Simulation summary

r2SCAN ΔSCF on r2SCAN+rVV10 geometries run on a-SiO₂ with OH coverage of 4.1 nm⁻², O atom (in a molecule with no bond to the surface; bonded to C; accepting an H bond from O) of intact adsorbed EtCOOH, coverage 0.69 per nm² (remark: its lab check passed, but had no case like this; one small patch, and a learned potential made the glass; the surface is metastable, as it has a lower form) finished: O 1s XPS binding energy referred to the vacuum level of the surface before adsorption and calibrated to a single measured peak = 537.71 eV, O 1s chemical shift referenced to the substrate's own O 1s line = -0.50 eV, initial-state part of BE(O 1s) − BE(substrate O 1s) = -0.57 eV, O 1s final-state shift vs. the substrate line = 0.07 eV
transition-state theory on ωB97M-V//r2SCAN+rVV10 run on hydroxylated m-ZrO₂(-111) with 4.5 bridging OH/nm², tricarbonyl(trimethylenemethane)ruthenium adsorbed on a full inhibitor layer of acetic acid (bound by AcOH + OH* → C2H3O2* + H2O; 4.5 per nm²), 1.33 nm² cell, gas at 10 Pa (remark: not checked against measurements; with estimated vibrations) finished: log10 of the equilibrium fractional coverage by the intact molecule at 250 °C, ignoring reactions = -6.1
RPBE//r2SCAN+rVV10 run on initially clean diamond(100)-(2×1) with symmetric dimers after adsorption of 11.9 F atoms per nm², reaction HF(g) → F(surface) + 1/2 H2(g), 1.01 nm² cell (remark: r2SCAN+rVV10 missed its lab check on metals; r2SCAN+rVV10's magnetism here may be an artefact) finished: mean reaction energy between zero coverage and this coverage = -0.63 eV
r2SCAN+rVV10//rev-vdW-DF2 run on HCN* dissociation to CH* + N* on N/Ru(0001) with an initial coverage of 5.9 N atoms/nm², 1.02 nm² cell (remark: the same calculation in rev-vdW-DF2 missed its lab check on clean surfaces' barriers; the barrier may be too high, as the path starts above the reactants' lowest state) finished: activation energy (Ea) relative to the adsorbed reactant state = 1.27 eV, transition-state energy relative to the separately adsorbed products = 1.61 eV, ΔETS relative to the clean surface (gas-phase reference for both) = 1.51 eV
r2SCAN ΔSCF on r2SCAN+rVV10 geometries run on bare Cu(111) surface, Cl atom (bonded to 3 Cu of the surface) of the adsorbed product of the step MoCl5 → MoCl4* + Cl*, coverage 1.14 per nm² (remark: its lab check passed, but had no case like this; the product may have lower forms) finished: Cl 2p3/2 core-level binding energy relative to EF (calibrated against one experimental peak) = 198.29 eV
rev-vdW-DF2//r2SCAN+rVV10 run on m-HfO₂(001) with 7.6 bridging OH nm⁻², after Br substitution of 5.7 OH nm⁻², 1.05 nm² cell finished: shift of the vacuum level from the unmodified surface, relative to the potential deep in the slab = 1.36 eV
DD-RSH-CAM run on HfSiO4 in I41/amd, interstitial P finished: minimum P–O interatomic distance in charge state +5 = 1.48 Å, minimum P–O interatomic distance in charge state +3 = 1.53 Å, minimum P–O interatomic distance in charge state +1 = 1.58 Å, minimum P–O interatomic distance in charge state -1 = 1.84 Å, minimum P–Si interatomic distance in charge state -3 = 2.13 Å, minimum P–Si interatomic distance in charge state -5 = 2.12 Å
r2SCAN+rVV10 run on amorphous Al2O3 with 7.2 OH per nm², reaction O-H* + Hf(OiPr)4 → O-Hf(OiPr)3* + iPrOH (Hf(OiPr)4 = tetraisopropoxohafnium), 2.22 nm² cell (remark: one patch of a glass that a learned potential made; the slab has a lower form) finished: newly formed Hf-O bond length in the product = 2.03 Å
r²SCAN run on 4H-silicon carbide in P6₃mc, interstitial B, net spin 1 μB at charge +2 and 0 μB at charge +1 (remark: such values missed their lab check) finished: full width at half maximum of the emission band at 0 K for electron capture at charge +2 = 0.37 eV
HISS + one-dimensional multiphonon theory with HSE06 coupling run on beta-Ga2O3 in C2/m, Ni on Ga's site, on the Ga site with 6 O neighbours at a mean 2.00 Å, net spin 1 μB at charge 0 and 2 μB at charge -1 (remark: a lower electronic state was found; depends on where the coupling is taken; such values missed their lab check badly, and real capture can be far faster) finished: σn(T = 300 K) for direct multiphonon capture of an electron at a defect of charge 0 = 1.2e-22 cm²
PBEsol (partly with r2SCAN force constants) + T-matrix and Boltzmann transport run on c-boron phosphide, Zr-for-B substitution, charge +1, Zr relaxed off the site, no free-carrier scattering, 1e20 defects/cm³ (remark: the same calculation in r2SCAN missed its lab check on dopants that give free carriers; from a small supercell, whose images affect the defect strongly) finished: lattice contribution to thermal conductivity at room temperature including boundary scattering with Lb = 20 nm = 23.0 W/(m K), lattice contribution to thermal conductivity at room temperature including boundary scattering with Lb = 100 nm = 44.4 W/(m K), lattice contribution to thermal conductivity at room temperature including boundary scattering with Lb = 1000 nm = 67.0 W/(m K)
r2SCAN-D4/SMD//B3LYP-D4 with 12 explicit outer waters run on aqueous half-reaction [Cu(C2H4NO2)2(H2O)] + e⁻ ⇌ [Cu(C2H4NO2)2]⁻ + H2O, ligand, in any protonation state: glycinate (remark: the method's mean absolute error on like measurements is 0.30 V) finished: standard reduction potential on the SHE scale = -0.38 V
r2SCAN+rVV10//rev-vdW-DF2 run on reaction 11/2 AlH3(N(CH3)3)(g) + TaCl5(g) → Al3Ta(s) + 5/2 AlHCl2(g) + 11/2 N(CH3)3(g) + 7 H2(g) (remark: this method missed its lab check, putting depositions too far uphill) finished: electronic energy of reaction = -1.32 eV, Gibbs free energy change at 200 °C for gaseous reactants and products each at 1 bar = -6.78 eV, Gibbs free energy change at 300 °C for gaseous reactants and products each at 1 bar = -7.83 eV, Gibbs free energy change at 400 °C for gaseous reactants and products each at 1 bar = -8.88 eV
rev-vdW-DF2 run on the reaction SiFCH3* → CH3* + SiF* on Si-terminated CoSi2(111) finished: stretched C-Si bond length in the TS geometry (bond breaking) = 2.28 Å, abs(ν_imag) at the TS, rigid slab = 244 1/cm, net Bader charge on the adsorbate in the activated complex = -0.18 e, change in forward activation energy on including zero-point energy = -0.05 eV
HSE06 (relaxed in HSE06) run on interstitial oxygen in amorphous indium gallium zinc oxide (In:Ga:Zn = 2:1:2), at a site where it rests at charge 0 as a peroxide ion, with O bonded to Ga at 1.98 Å, In at 2.24 Å, and O bonded to Zn at 1.95 Å, Zn at 1.99 Å, Fermi level at the conduction band minimum, against ½O2 (remark: a learned potential made the glass; not checked against measurements, and a related check on crystals missed; one site in one model; a lower form of another sort isn't counted) finished: E_form, charge state -1 = 0.61 eV
r2SCAN-D4//ωB97X-D3(BJ) run on gas-phase ion-pair formation e⁻ + AlCl2(Me-amd) → AlCl(Me-amd)⁺ + Cl⁻ + e⁻, Me-amd: N,N'-dimethylacetamidinato (remark: not checked against measurements) finished: thermochemical threshold Eth(0 K) = 7.34 eV
ωB97M-V//ωB97X-D3(BJ) run on gas-phase dissociation Ru(CO)3(NMe3)⁺ → Ru(CO)3⁺ + NMe3 (remark: not checked against measurements; far from the other functionals) finished: fragmentation energy at 0 K = 2.35 eV
LAK on r2SCAN geometries run on amorphous phase of In-Ga-Zn-O with 10:1:1 cation stoichiometry, O atom (bonded to 3 In; 2.67 Å from the defect) at interstitial H (charge -1; as H on metal; nearest metals In at 1.8 Å, In at 2.0 Å, Ga at 3.2 Å, In at 3.3 Å and Zn at 3.5 Å) (remark: such values missed their lab check; a learned potential made the glass; usually not the lowest form at this charge) finished: NQCC C_Q for ¹⁷O = 4.12 MHz
r2SCAN+rVV10//rev-vdW-DF2 run on gaseous Zn2(C10H24N3O)2(Me)2 in the saturated vapor over solid Zn2(C10H24N3O)2(Me)2 (C10H24N3O has SMILES CN(C)CC([O-])(CN(C)C)CN(C)C), molecular crystal, space group P21/c, 2 formula units per primitive cell (remark: the same calculation in rev-vdW-DF2 missed its lab check on differences between like compounds; melting and decomposition are ignored) finished: mol. frac. at temp. where VP is 1 Torr = 0.76
binary-encounter-Bethe (BEB) theory on Hartree-Fock orbitals with an ωB97M-V threshold run on gaseous BF(NH2), name: amidofluoroboron (remark: not checked against measurements) finished: electron-impact TICS at 10 eV = 0.122 Å², electron-impact TICS at 12 eV = 0.303 Å², electron-impact TICS at 15 eV = 0.719 Å², electron-impact TICS at 20 eV = 1.43 Å², electron-impact TICS at 30 eV = 2.97 Å², electron-impact TICS at 50 eV = 4.46 Å²
r²SCAN run on V_As near the interface of Al₂O₃ with cation-terminated In₀.₅Ga₀.₅As(001), 4.8 Å into the In0.5Ga0.5As from interface 2, the lower cation-terminated (001) face of In0.5Ga0.5As against Al2O3, at a site bonded to 2 Ga + 2 In, Fermi level at the VBM of In0.5Ga0.5As, against grey As (remark: one site in one model; includes a wider rearrangement of the stack; not checked against measurements) finished: E_form(q = -2) = 4.11 eV
r²SCAN run on InGaZnO₄ in the amorphous phase, In atom (bonded to 6 O; 2.94 Å from the defect) at interstitial H (charge -1; as H on metal; nearest metals Ga at 1.8 Å, In at 2.0 Å, Ga at 2.9 Å, In at 2.9 Å and In at 3.0 Å) (remark: not checked against measurements; a learned potential made the glass; usually not the lowest form at this charge; without the cell's charged background, about 0.2 eV higher per unit of positive charge; with the core hole its sign may differ) finished: initial-state In 1s core-level shift (CLS) from the mean In binding energy in the defect-free film = 0.10 eV, change in the atom's initial-state In 1s binding energy on introducing the defect = -0.01 eV
transition-state theory on rev-vdW-DF2//r2SCAN+rVV10 run on amorphous TiO2 with 4.1 OH per nm², reaction [C5H5N]H* + Ru(EtCp)2 → [C5H5N]Ru(EtCp)* + EtCpH (Ru(EtCp)2 = bis(ethylcyclopentadienyl)ruthenium) at a full inhibitor layer of pyridine (bound by pyridine + H* → C5H6N*; 1.4 per nm²), 1.46 nm² cell, gas at 10 Pa (remark: not checked against measurements; one patch of a glass that a learned potential made; the reference layer relaxed to a lower form; with estimated vibrations) finished: log10 of the rate constant from the adsorbed state in s⁻¹ at 250 °C = -11.5
PBEsol run on perovskite-type SrTiO₃, (001) film at -1% biaxial strain, space group I4cm, pseudocubic axes a ≤ b (remark: the same calculation in PBEsol on the r2SCAN+rVV10 structure missed its lab check) finished: ε∞ along a = 6.27, high-frequency relative permittivity ε∞ in the b direction = 6.27, c-axis electronic dielectric constant = 6.00